Computed values

The reaction SiH3CH3(g) → SiH2CH3* + H* (dissociative adsorption) at the two atoms of one dimer (bare Ge and bare Ge) on clean Si(001)-2×1, with its top layer of Ge (2.36 nm² cell) was studied in rev-vdW-DF2//r2SCAN+rVV10 (remark: r2SCAN+rVV10 missed its lab check on barriers), where its forward reaction barrier from the adsorbed state equals 0.71 eV, its apparent barrier referenced to separated reactants equals 0.27 eV, its reverse barrier height E_b,rev equals 1.63 eV and its overall kinetic barrier (largest cumulative energy climb between any state and a later one) equals 0.71 eV.
The etch step (*O)3SiF + CHF3(g) → (*O)2SiF2 + *OCHF2 (CHF3 breaking the Si-O back bond) on α-cristobalite SiO2(101) with a surface fluorine density of 4.9 nm⁻² (periodic slab with a lateral area of 1.63 nm²) was studied in HSE06-D3(BJ)//r2SCAN+rVV10 (remark: r2SCAN+rVV10 missed its lab check on barriers), where its ΔE‡ relative to the adsorbed reactants equals 3.05 eV, its ΔE‡ measured from the separated reactants equals 2.88 eV, its back-reaction barrier equals 2.25 eV and its E_a,overall (largest value of later-state energy minus earlier-state energy) equals 3.05 eV.
Within r2SCAN+rVV10, the etch step (*Si)3SiH + CF3(g) → (*Si)3Si• + CHF3(g) (CF3• taking H) on Si(111):H (1 H per top Si) (periodic slab with a lateral area of 1.15 nm²) (remark: this method missed its lab check on barriers; no saddle was found; semilocal DFT tends to lower or remove radicals' barriers; the barrier from the intact adsorbed state is unknown) is found to have a forward barrier from the starting geometry of the path of 0.00 eV and an overall barrier height (greatest energy of any state above any preceding one, desorption steps included) of 0.16 eV.
The reaction O-H* + Ti(NMe2)4 → O-Ti(NMe2)3* + HNMe2 (first ligand exchange) on OH-terminated amorphous Ta2O5 (4.7 OH/nm²) (1.27 nm² slab cell) was studied in r2SCAN+rVV10 (remark: this method missed its lab check on barriers; no saddle was found; one patch of a glass that a learned potential made; the barrier from the intact adsorbed state is unknown), where its forward barrier from the beginning of the reaction path equals 0.00 eV and its overall kinetic barrier for reaction and desorption (largest cumulative climb between any state and a later one) equals 0.46 eV.
The reaction [C4H10O3Si]H* + MoCl5 → [C4H10O3Si]MoCl4* + HCl at a full inhibitor layer of butyltrihydroxysilane (bound by Si(nBu)(OH)3 → SiC4H11O3* + ½ H2; 5.6 per nm²), less one molecule per cell, on clean TiN(100) surface (lateral cell area: 1.78 nm²) was studied in optB88-vdW//r2SCAN+rVV10 (remark: not checked against measurements; the adsorbed precursor is ionized, so this holds only at about one per cell), where its transition-state energy relative to the adsorbed state equals 1.87 eV.
Within ωB97M-V//r2SCAN+rVV10, the reaction O-H* + MoO2Cl2 → O-MoO2Cl* + HCl on amorphous HfO2 with 6.7 OH per nm² (1.19 nm² cell) (remark: r2SCAN+rVV10 missed its lab check on barriers; a lower path may exist; one patch of a glass that a learned potential made) is found to have a transition-state energy relative to the adsorbed state of 0.77 eV and a transition-state energy referenced to the reactants at infinite separation of -1.09 eV.
The reaction Si-H* + MoOCl4 → Si-MoOCl3* + HCl on H-terminated 4H-SiC(0001) (one H per surface Si atom) (lateral cell area: 0.98 nm²) was studied in r2SCAN+rVV10 (remark: this method missed its lab check on barriers; a lower path may exist; a spin crossing wasn't calculated; an electron probably moves on adsorption; on the hexagonally stacked one of this polytype's two terraces), where its transition-state energy relative to the adsorbed state equals 2.63 eV.
Within rev-vdW-DF2//r2SCAN+rVV10, the reaction H2(g) + CH3* → H* + CH4(g) (exchange with a surface group; the molecule's H atom bonds to the surface group's C atom, and the rest of the molecule stays on the surface) at a surface Ga atom on otherwise clean GaN(11-20) surface (next to an H-covered N atom, in-plane cell area 1.14 nm²) (remark: not checked against measurements; a state may be no true minimum) is found to have a forward reaction barrier from the adsorbed state of 1.17 eV and an overall kinetic barrier for reaction and desorption (largest cumulative climb between any state and a later one) of 1.17 eV.
Within HSE06-D3(BJ)//r2SCAN+rVV10, the reaction Ru(PhEt)(Et-chd·H)* + H2 → RuH(PhEt)(Et-chd·H)* + H* (with that H on an atom that held the fragment) on amorphous TiO2 with 4.1 OH sites per square nanometer on which Ru(PhEt)(Et-chd) has chemisorbed by Ru-O bond formation and H transfer from surface O-H to the Et-chd ligand (lateral cell area: 1.46 nm²) (remark: not checked against measurements; a lower path may exist; one patch of a glass that a learned potential made; the precursor's own reaction is doubtful) is found to have a transition-state energy relative to the adsorbed state of 1.08 eV and a transition-state energy referenced to the reactants at infinite separation of 0.96 eV.
The reaction RuO4 → RuO3* + O* on Ru(0001)-(2×2)-O (0.25 ML, hcp sites) (lateral cell area: 1.01 nm²) was studied in r2SCAN+rVV10 (remark: this method missed its lab check on barriers; a lower, reacted state exists), where its transition-state energy relative to the adsorbed state equals 0.27 eV.
Within RPBE//r2SCAN+rVV10, the etch step *NH2 + *NH → *N + NH3(g) (NH3 forming from NH2 and a neighbouring NH; once the site has reacted with 3 HF) on bare β-Si3N4(0001) (1.50 nm² cell) (remark: not checked against measurements; the initial surface may have a lower form; the surface is metastable, as it has a lower form) is found to have a reaction barrier of 0.93 eV, a reverse activation barrier relative to the adsorbed products of 1.18 eV and an overall barrier height with desorption, max(E_j − E_i) for state j after state i of 1.35 eV.
The ligand transfer O* + MoF6 → O-MoF5* + F*, which hands F to a top Al atom (originally bonded to 3 O) on clean (0001)-oriented α-Al2O3 slab (lateral cell area of 1.37 nm²) was studied in rev-vdW-DF2//r2SCAN+rVV10 (remark: not checked against measurements), where its intrinsic barrier from the adsorbed state equals 0.00 eV, its energy of the TS referenced to the separated reactants equals -2.05 eV and its overall barrier height, max(E_j − E_i) for state j after state i equals 0.00 eV.
Within PBE0-D3(BJ) on r2SCAN+rVV10 geometries, the reaction Ge-O + HF → Ge-F + H-O of one molecule with one Ge-O bond in GeO2 glass (one bond selected for low E_TS, r = 1.76 Å, CN(attacked Ge) = 4 O, CN(leaving O) = 2 Ge, θ(Ge–O–Ge) = 110°) (remark: barely checked against measurements; a learned potential made the glass; other bonds change too; probably about 0.2 eV too low, to judge by coupled cluster on molecules; the attacked bond doesn't fully break) is found to have an activation barrier ΔE‡ referenced to the molecule's most stable precursor state at the bond of 0.69 eV.
Within r2SCAN+rVV10, the reaction Ta(NMe2)5 → Ta(NMe2)4* + NMe2* (Ta(NMe2)5 = pentakis(dimethylamido)tantalum) at a full inhibitor layer of (dimethylamino)trimethylsilane (bound by SiMe3(NMe2) → SiC5H14N* + ½ H2; 2.0 per nm²), less one molecule per cell, on bare W(110) surface (lateral cell area: 1.48 nm²) (remark: not checked against measurements; its electronic state is in doubt; the top may be a constrained point on the way into the layer) is found to have a transition-state energy relative to the adsorbed state of 1.06 eV.
Within rev-vdW-DF2//r2SCAN+rVV10, the reaction Hf(NMe2)4 → Hf(NMe2)3* + NMe2* (Hf(NMe2)4 = tetrakis(dimethylamido)hafnium) at a full inhibitor layer of CF3COOH (bound by CF3COOH → C2O2F3* + ½ H2; 6.1 per nm²) on bare Cu(111) surface (lateral cell area: 1.48 nm²) (remark: not checked against measurements; a lower path may exist; from a constrained structure, not a true saddle; the adsorbed precursor is ionized, so this holds only at about one per cell; the inhibitors move aside, over an unknown barrier) is found to have a transition-state energy relative to the adsorbed state of 5.14 eV.
Within ωB97M-V//r2SCAN+rVV10, the reaction HfI4 → HfI3* + I* on hydroxylated monoclinic ZrO2(-111), with 4.5 bridging OH per nm² (1.33 nm² cell) (remark: r2SCAN+rVV10 missed its lab check on barriers; includes a rearrangement of the surface) is found to have a transition-state energy relative to the adsorbed state of 0.51 eV.